First-principles data

Q: What does r2SCAN+rVV10 give for cubic Sr4GeP4 in P-43n?
A: The volume per atom is 27.0 Å³ per atom.

Q: What does r2SCAN+rVV10 give for monoclinic Cu2CdGeTe3Se in Cm?
A: The ρ_calc is 6.00 g/cm^3, the formation energy ΔEcp relative to the most competing phases is 25 meV/atom and the E_coh is 3.22 eV/atom.

Task: estimate the r2SCAN result for tetragonal ZrCu4Si3 in P4/mmm.
Answer: shear modulus G 71 GPa and E 184 GPa

Task: estimate the HSE06 result for monoclinic Y2ZrO5 in C2/c.
Answer: calculated Eg^dir 4.88 eV

Task: estimate the r2SCAN+rVV10 result for rhombohedral ScInTe3 in R3m.
Answer: shear modulus G 17 GPa and E 42 GPa

Q: What does PBEsol give for hexagonal LaCuSi in P6_3/mmc (wavelength: 633, thickness: 10)?
A: The color coordinate difference a* − b* is 4.3.

Q: What does a thermal average over PBEsol's bands (fitted to HSE06's, with spin-orbit coupling) give for zinc-blende ZnSe in F-43m?
A: The hole conductivity effective mass (HSE06 bands) is 0.664 m_e.

Task: estimate the r2SCAN+rVV10 result for monoclinic AgBSe2 in C2.
Answer: bulk modulus B 76 GPa

Q: What does PBEsol, with HSE06's band energies give for LiNbO3-type ZnSnO3 in R3c?
A: The weighted electron mobility μ(m*_DOS/me)^(3/2) is 28 cm2/V·s and the mobility of electrons parallel to the crystallographic c axis is 210 cm2/V·s.

Task: estimate the r2SCAN result for rhombohedral BiHgO3 in R3.
Answer: bulk modulus B 98 GPa

Task: estimate the r2SCAN result for tetragonal Ca2MnZn2As2O2 in I4/mmm (remark: the magnetic order is undecided).
Answer: net spin moment 0.00 Bohr magnetons per atom

Q: What does r2SCAN+U give for Cu6TiO8 in I422?
A: The site magnetic moment (max.) is 0.61 μ_B, the saturation magnetization is 0.00 T and the energy change from FM to the most stable non-FM ordering is -58 meV per magnetic atom.

Q: What does r2SCAN give for MgCu2-type ZrW2?
A: The ρ_calc is 13.72 g/cm^3, the formation energy ΔEcp relative to the most competing phases is -135 meV/atom, the E_coh is 7.34 eV/atom and the DOS at EF is 0.39 per eV per atom.
Experiment gives it a density of 14.31 g/cm³ (Cu2Mg type).

Q: What does phonons alone in r2SCAN, at 300 K give for orthorhombic CaY2Pd3Al3 in Amm2?
A: The electron mean free path λ at 300 K (r2SCAN, with any SOC correction) is 4.3 nm and the phonon contribution to the electrical resistivity at 300 K is 37.74 μΩ-cm.

Q: What does HSE06 give for orthorhombic MgCd2ZnO4 in Imma?
A: The calculated Eg^dir is 1.92 eV.

Task: estimate the r2SCAN result for Ca3MoO6 in P21/c.
Answer: bulk modulus B 130 GPa